First-principles data

crystal & space group & system & theory & remark & result & expt. \\
\hline
Ca2LaAg2In7 & R-3m & - & TPSS & - & average DOS within approximately ±0.4 eV of the Fermi level 0.442 states/eV per atom & - \\
Sn2VSe5Te & P3m1 & - & r2SCAN+rVV10 & - & ΔH$_{f}$ -0.4 eV atom⁻¹ & - \\
SrRuS$_{3}$ & Pnma, #62 & - & DFT (PBEsol) & - & cell volume per atom 19 A^3/atom & - \\
Mg2Ti4CN & P-3m1 & -2% uniaxial strain along [0001] & rMS-RPBEl & - & average DOS within approximately ±0.2 eV of the Fermi level 0.628 states/eV per atom; ΔE vs. the undeformed cell 3.762 meV/atom; longitudinal stress in uniaxial tension (+) or compression (−) -3.966 GPa & - \\
Sc$_{3}$In$_{3}$Sb$_{2}$Se$_{4}$ & P$\bar{1}$, #2 & - & DFT (PBEsol) & - & average DOS within approximately ±0.4 eV of the Fermi level 0.233 states/eV per atom & - \\
TaW6Co & P4/mmm & - & rev-vdW-DF2 & - & average DOS within approximately ±0.2 eV of the Fermi level 0.728 states/eV per atom; spin polarization around the Fermi energy -17.85 %; largest local spin magnetic moment μ$_{spin}$ 1.188 μB & - \\
ordered Cd$_{0.2}$Hg$_{0.8}$S$_{0.6}$Te$_{0.4}$ & Imm2, #44 & - & DFT-LDA & - & calculated VBM–CBM gap 0.0 eV & - \\
SnGe$_{11}$ & C222, #21 & - & GFN1-xTB (tight binding) & - & cell volume per atom 25 A^3/atom & - \\
PtCo & R-3m & on the lattice of PtRu & BEEF-vdW & - & average DOS within approximately ±0.2 eV of the Fermi level 1.230 states/eV per atom; avg. Fermi velocity v$_{F}$ 3.498 10⁵ m/s; spin polarization around the Fermi energy -68.90 %; largest local spin magnetic moment μ$_{spin}$ 1.975 μB & unstrained PtCo (CuAuI type, P4/mmm): ordered moment 1.6 μB (for Co, ordered) \\
Ta$_{6}$W & C2/m, #12 & - & SevenNet-l3i5 (machine-learned potential) & - & cell volume per atom 18 A^3/atom & - \\
dipotassium disulfide (KS) & P$\bar{6}$2m, #189 & - & rSCAN & - & calculated min. direct gap 2.081 eV & - \\
ordered MnAl$_{1.5}$Ga$_{1.5}$ & C222, #21 & +2.4% biaxial strain in the (001) plane & v2-sregTM & - & average DOS within approximately ±0.2 eV of the Fermi level 0.311 states/eV per atom; spin polarization around the Fermi energy 67.37 %; largest local spin magnetic moment μ$_{spin}$ 2.093 μB & - \\
Cr5Co & Cmmm & - & r2SCAN meta-GGA & not the ground state; doubtful: it includes the strain energy of another functional's geometry & ΔH$_{f}$ 0.3 eV atom⁻¹ & - \\
strontium hafnate (SrHfO$_{3}$) & Cmcm, #63 & -2% uniaxial strain along [100] & HSE06 hybrid DFT & - & calculated VBM–CBM gap 4.9 eV & unstrained SrHfO3 (cubic perovskite, Pm-3m): band gap 6.1 eV \\
In6AlPSb6 & Imm2 & - & r2SCAN+D4 & doubtful: it includes the strain energy of another functional's geometry & ΔH$_{f}$ -0.2 eV atom⁻¹ & - \\
LaPbBi$_{2}$ & P4/mmm, #123 & - & r2SCAN meta-GGA & doubtful & average DOS within approximately ±0.2 eV of the Fermi level 0.603 states/eV per atom; avg. Fermi velocity v$_{F}$ 6.942 10⁵ m/s & - \\
NbMoCu$_{2}$Al$_{4}$ & C2, #5 & - & HSE06 hybrid DFT & - & average DOS within approximately ±0.4 eV of the Fermi level 0.389 states/eV per atom & - \\
Rb$_{3}$OsO$_{4}$ & I4/mmm, #139 & - & r2SCAN meta-GGA & - & cell volume per atom 20 A^3/atom & - \\
double perovskite NaLa$_{2}$TaO$_{6}$ & - & +1.6% biaxial strain in the (100) plane & DFT (PBEsol) & - & cell volume per atom 14 A^3/atom & - \\
Ti4InO3 & P63/mmc & - & r2SCAN meta-GGA & - & incompressibility 179 GPa & - \\
Ta$_{3}$C & Cmcm, #63 & - & mBEEF & - & reflectivity R(λ = 589 nm) 56.25 %; optical constant n at 589 nm 3.731; imaginary refractive index (589 nm) 3.424; optical constant n at 193 nm 2.202; imaginary refractive index (193 nm) 2.772 & - \\
MgCdScN & P2$_{1}$/m, #11 & Pm order with 56% unlike pairs & DFT-LDA & - & average DOS within approximately ±0.4 eV of the Fermi level 0.598 states/eV per atom & - \\
WIrNi$_{4}$ & F$\bar{4}$3m, #216 & - & MACE-MPA-0 (machine-learned potential) & - & frequency of the lowest Γ-point optical mode (negative values denote imaginary frequencies) 72.03 cm-1 & - \\
ordered Ga$_{0.2}$Al$_{0.8}$As$_{0.4}$Sb$_{0.6}$ & I$\bar{4}$m2, #119 & -1.5% biaxial strain in the (001) plane, other dimensions held & DD-PBE0 & - & calculated min. direct gap 1.460 eV & - \\